Simulation summary

At the LDA level, Mo$_{2}$Zr Laves phase shows an electronic density of states near the Fermi level (within about 0.4 eV) of 0.652 states/eV per atom. According to rev-vdW-DF2, Zn substituting for Mg in Ba2MgPtO6 [Fm-3m] (1 in 4) has an electronic density of states near the Fermi level (within about 0.4 eV) of 0.638 states/eV per atom. According to PBEsol, Bi substituting for Mn in MnCo2Al [Fm-3m] (1 in 8) has an electronic density of states near the Fermi level (within about 0.4 eV) of 0.596 states/eV per atom, a spin polarization around the Fermi energy of 64.59 %, a total magnetic moment per cell of 30.04 μ_B and a maximum spin magnetic moment on a single atom of 2.763 μ_B. At the BEEF-vdW level, Mo replacing W (Mo$_{W}$) in tetragonal Co$_{2}$Si$_{2}$W [No. 139] (site fraction 1/5) shows an electronic density of states near the Fermi level (within about 0.4 eV) of 0.729 states/eV per atom. At the r²SCAN+SOC level, Sn replacing Al (Sn$_{Al}$) in tetragonal AlFe$_{4}$Si$_{3}$ [No. 123] (site fraction 1/4) shows an electronic density of states near the Fermi level (within about 0.4 eV) of 0.254 states/eV per atom. According to LDA, Yb5Ag3 [Fmmm] has an electronic density of states near the Fermi level (within about 0.4 eV) of 0.571 states/eV per atom. At the N12 level, hexagonal NiPY [No. 194] shows an electronic density of states near the Fermi level (within about 0.4 eV) of 0.489 states/eV per atom. According to r2SCAN, a neutral La-on-Ga antisite (site 3 of 3) in La2Au3ZnGa4 [P-4m2] (30-atom cell) has an electronic density of states near the Fermi level (within about 0.4 eV) of 0.429 states/eV per atom. According to HISS, hexagonal CN$_{3}$Ta$_{4}$ [No. 187] has an electronic density of states near the Fermi level (within about 0.4 eV) of 0.280 states/eV per atom. At the r2SCAN level, a neutral Pd vacancy (V$_{Pd}$) (10-fold site) in tetragonal BiMnPd$_{5}$ [No. 123] (28 atoms/cell) shows an electronic density of states near the Fermi level (within about 0.4 eV) of 0.409 states/eV per atom, a spin polarization around the Fermi energy of 9.68 %, a total magnetic moment per cell of 18.81 μ_B and a maximum spin magnetic moment on a single atom of 4.347 μ_B. At the r2SCAN level, In replacing Pt (In$_{Pt}$) in Cu3Au-type Pt$_{3}$Ti (x_In = 4.17%) shows an electronic density of states near the Fermi level (within about 0.4 eV) of 0.890 states/eV per atom. According to BEEF-vdW, a neutral Pt vacancy (V$_{Pt}$) (site 3 of 4) in trigonal Al$_{9}$Cu$_{2}$Pt$_{4}$ [No. 156] (45 atoms/cell) has an electronic density of states near the Fermi level (within about 0.4 eV) of 0.223 states/eV per atom.